Calculated properties

Formula  Space group  Case  Theory  Remark  Result
Mo(110)-(2×1) with 0.5 ML of O in threefold hollow sites  -  C atom (bonded to 3 H and C; one of 2 alike) of intact adsorbed AlMe2(OiPr), adsorbed at an areal density of 0.89/nm²  r²SCAN+rVV10  at best metastable, as a reacted form is lower  bond length C-H 1.09 Å; bond length C-C 1.51 Å; height above the adsorbate-free surface's top heavy atom 2.3 Å
bare Cu(111)  -  C atom (bonded to H, 2 C and Ru; one of 4 alike) of intact adsorbed tricarbonyl(1,3-cyclohexadiene)ruthenium, coverage 1.14 per nm²  r²SCAN+rVV10  at best metastable, as a reacted form is lower  bond length C-H 1.09 Å; shortest bond length C-C 1.43 Å; longest bond length C-C 1.51 Å; bond length C-Ru 2.18 Å; height above the adsorbate-free surface's top heavy atom 4.6 Å
α-cristobalite SiO2(101) with 4.9 single silanols per nm²  -  C atom (in C7H13HfN2; bonded to H, 2 C and Hf; one of 5 alike) of the adsorbed product of the step O-Hf(C5H5)(NMe2)2* + NH3 → O-Hf(C5H5)(NH2)(NMe2)* + HNMe2 (earlier: HfCp(NMe2)3 binds at O-H and loses NMe2 as HNMe2), coverage 0.61 per nm²  r²SCAN+rVV10  the product may have lower forms  bond length C-H 1.08 Å; bond length C-C 1.42 Å; bond length C-Hf 2.47 Å; height above the adsorbate-free surface's top heavy atom 2.4 Å
hydroxylated monoclinic HfO₂(1̄11) surface (2.3 terminal OH/nm², 2.3 bridging OH/nm²)  -  C atom (bonded to 2 H, O and C; one of 4 alike) of intact adsorbed Si(OEt)4, adsorbed at an areal density of 0.76/nm²  r²SCAN+rVV10  -  bond length C-H 1.10 Å; bond length C-O 1.41 Å; bond length C-C 1.52 Å; height above the adsorbate-free surface's top heavy atom 3.5 Å
a-Al₂O₃ (7.2 F/nm²)  -  C atom (bonded to H, N and C; one of 2 alike) of intact adsorbed pyridine, adsorbed at an areal density of 0.90/nm²  r²SCAN+rVV10  one small patch, and a learned potential made the glass; the surface is metastable, as it has a lower form  bond length C-H 1.08 Å; bond length C-N 1.35 Å; bond length C-C 1.38 Å; height above the adsorbate-free surface's top heavy atom 0.8 Å
O-precovered Ru(0001) (0.25 ML, hcp sites, 2×2)  -  C atom (in C14H17Ru; bonded to H, 2 C and Ru, and to Ru of the surface) of the adsorbed product of the step Ru(EtCp)2 → C14H17Ru* + H* (Ru(EtCp)2 dissociates at a C-H bond of an ethyl's CH3), adsorbed at an areal density of 0.99/nm²  r²SCAN+rVV10  the product may have lower forms  bond length C-H 1.12 Å; bond length C-C 1.45 Å; bond length C-Ru 2.18 Å; bond length C-Ru (to the surface) 2.50 Å; height above the adsorbate-free surface's top heavy atom 1.3 Å
bare Ge(100), with buckled dimers (p(2×2))  -  C atom (bonded to H, N and C; one of 2 alike) of intact adsorbed pyridine, coverage 0.78 per nm²  r²SCAN+rVV10  -  bond length C-H 1.08 Å; bond length C-N 1.34 Å; bond length C-C 1.38 Å; height above the adsorbate-free surface's top heavy atom 2.1 Å
Si(100)(2×1) with 0.5 ML OH and 0.5 ML H paired on each dimer, with OH confined to one side of the row  -  C atom (in C3H6O2; bonded to 3 H and C) of reacted EtCOOH (inserted into a surface Si-Si bond), adsorbed at an areal density of 0.85/nm²  r²SCAN+rVV10  other products may be lower  bond length C-H 1.09 Å; bond length C-C 1.52 Å; height above the adsorbate-free surface's top heavy atom 1.5 Å
HfZrO4  Pc  C on O's site next to interstitial H, polar orthorhombic phase, Hf and Zr in alternate (001) planes, charge +3, at a 3-fold site of O, C1 symmetry  RPBE at r²SCAN's lattice  the structure may be metastable in r2SCAN  bond length C-H (at the defect) 1.101 Å
OH-terminated amorphous InGaZnO₄ (6.9 OH nm⁻²)  -  C atom (in C3H9Si; bonded to 3 H and Si; one of 3 alike) of reacted SiMe3Cl (split into C3H9Si (on O) and Cl (on In)), adsorbed at an areal density of 0.86/nm²  r²SCAN+rVV10  one small patch, and a learned potential made the glass; the surface is metastable, as it has a lower form; other products may be lower  bond length C-H 1.09 Å; bond length C-Si 1.86 Å; height above the adsorbate-free surface's top heavy atom 2.9 Å
clean (111) surface of iridium  -  C atom (bonded to 2 H and 2 C) of intact adsorbed EtCOOH, adsorbed at an areal density of 0.98/nm²  r²SCAN+rVV10  -  bond length C-H 1.09 Å; shortest bond length C-C 1.50 Å; longest bond length C-C 1.52 Å; height above the adsorbate-free surface's top heavy atom 4.5 Å
bare Rh(111)  -  C atom (bonded to H, 2 C and Ru; C-C 1.45 to 1.46 Å, C-Ru 2.09 Å) of intact adsorbed Ru(EtCp)2, coverage 1.01 per nm²  r²SCAN+rVV10  partly dissociated, with a bond stretched by over 18%  bond length C-H 1.09 Å; height above the adsorbate-free surface's top heavy atom 3.3 Å
β-silicon nitride  No. 176  C_Si-Hᵢ associate, q = -3, point group C1  PBEsol at r²SCAN's lattice  further local modes may be missing  bond length C-H (at the defect) 1.088 Å
(111)-oriented CoSi₂ with a bare surface ending in the atomic planes Si, Co, Si  -  C atom (in C4H10Ga; bonded to 3 H and C; one of 2 alike) of reacted GaEt3 (split into C4H10Ga (on Co and Si) and C2H5 (on Si)), adsorbed at an areal density of 0.91/nm²  r²SCAN+rVV10  other products may be lower  bond length C-H 1.09 Å; bond length C-C 1.53 Å; height above the adsorbate-free surface's top heavy atom 3.5 Å
clean C54-TiSi₂(001)  -  C atom (bonded to H and 2 C, and to Ti of the surface) of intact adsorbed pyridine, adsorbed at an areal density of 0.64/nm²  r²SCAN+rVV10  the thin slab distorts; the surface is metastable, as it has a lower form  bond length C-H 1.09 Å; shortest bond length C-C 1.36 Å; longest bond length C-C 1.49 Å; bond length C-Ti (to the surface) 2.53 Å; height above the adsorbate-free surface's top heavy atom 2.3 Å
clean (111) surface of platinum  -  C atom (in C9H9O3Ru; bonded to 2 H and C, and to Pt of the surface) of the adsorbed product of the step Ru(dmbd)(CO)3 → C9H9O3Ru* + H* (Ru(dmbd)(CO)3 dissociates at a C-H bond of one of the diene's methyls; dmbd = 2,3-dimethylbutadiene), adsorbed at an areal density of 0.94/nm²  r²SCAN+rVV10  the program warned about the relaxation's electronic state; the product may have lower forms  bond length C-H 1.09 Å; bond length C-C 1.48 Å; bond length C-Pt (to the surface) 2.09 Å; height above the adsorbate-free surface's top heavy atom 2.3 Å
clean TiN(100) surface  -  C atom (bonded to H and 2 C, and to Ti of the surface; one of 2 alike) of intact adsorbed benzaldehyde, adsorbed at an areal density of 0.86/nm²  r²SCAN+rVV10  -  bond length C-H 1.09 Å; shortest bond length C-C 1.42 Å; longest bond length C-C 1.43 Å; bond length C-Ti (to the surface) 2.68 Å; height above the adsorbate-free surface's top heavy atom 2.5 Å
clean NiAl(110) surface  -  C atom (in C2H6Ga; bonded to 3 H and Ga; one of 2 alike) of reacted GaMe3 (split into C2H6Ga (on Ni) and CH3 (on Al and Ni)), adsorbed at an areal density of 1.08/nm²  r²SCAN+rVV10  other products may be lower  bond length C-H 1.09 Å; bond length C-Ga 2.00 Å; height above the adsorbate-free surface's top heavy atom 3.1 Å
distorted cubic TaN(100) without adsorbates  -  C atom (in C6H15NSi; bonded to 3 H and C; one of 4 alike) of reacted SiH3(NiPr2) (split into C6H16NSi (on N and Ta) and H (on Ta)), adsorbed at an areal density of 0.65/nm²  r²SCAN+rVV10  the thin slab distorts; the surface is metastable, as it has a lower form; other products may be lower  bond length C-H 1.09 Å; bond length C-C 1.53 Å; height above the adsorbate-free surface's top heavy atom 3.7 Å
hydroxylated anatase TiO2(001), with 4.7 terminal OH per nm²  -  C atom (in C2H5Zn; bonded to 3 H and C) of the adsorbed product of the step O-H* + ZnEt2 → O-ZnEt* + C2H6, coverage 0.78 per nm²  r²SCAN+rVV10  the real surface's full reconstruction is left out; the product may have lower forms  bond length C-H 1.09 Å; bond length C-C 1.53 Å; height above the adsorbate-free surface's top heavy atom 3.0 Å
gaseous (hexafluoroacetylacetonato)(vinyltrimethylsilane)copper (Cu(hfac)(vtms))  -  C atom (bonded to 3 H and Si; one of 3 alike), isolated molecular species  r²SCAN+rVV10  -  bond length C-H 1.09 Å; bond length C-Si 1.87 Å
bare W(110)  -  C atom (in C6H13S; bonded to 2 H and 2 C; C-C 1.52 to 1.53 Å) of reacted HexSH (split into C6H13S (on W) and H (on W)), coverage 0.88 per nm²  r²SCAN+rVV10  other products may be lower  bond length C-H 1.10 Å; height above the adsorbate-free surface's top heavy atom 4.0 Å
clean RuAl(110) surface  -  C atom (in CH3S; bonded to 3 H and S) of reacted MeSH (split into CH3S (on Ru) and H (on Ru)), adsorbed at an areal density of 1.00/nm²  r²SCAN+rVV10  other products may be lower  bond length C-H 1.09 Å; bond length C-S 1.83 Å; height above the adsorbate-free surface's top heavy atom 3.1 Å
gaseous aniline  -  C atom (bonded to H and 2 C; C-C 1.39 Å; the higher in binding energy of 2 such; one of 2 alike), isolated molecular species  r²SCAN+rVV10  -  bond length C-H 1.08 Å